Simulation summary

GaAs (F-43m) with Sn on 3.12% of the Ga sites (6.9×10²⁰ cm⁻³), periodic array of neutral dopants, at the undoped r2SCAN lattice, no spin-orbit coupling; LAK on r²SCAN geometries (remark: not checked against measurements); Fermi velocity relative to that of the undoped band, corrected for supercell zone folding: 0.96; fraction of spectral weight remaining in the unfolded band at the Fermi surface (FS): 78 %; Sn contribution to the band at the Fermi level: 10 %; host band weight on the substitution site before doping (at the Fermi surface): 1.9 %
Si (Fd-3m) doped with 1.85 at.% substitutional Bi (9.2×10²⁰ cm⁻³), neutral dopants arranged periodically, fixed undoped r2SCAN cell, without spin-orbit interaction; DFT-r2SCAN (remark: not checked against measurements); Fermi velocity relative to that of the undoped band, corrected for supercell zone folding: 0.99; fraction of spectral weight remaining in the unfolded band at the Fermi surface (FS): 94 %; Bi contribution to the band at the Fermi level: 5.2 %; host band weight on the substitution site before doping (at the Fermi surface): 1.9 %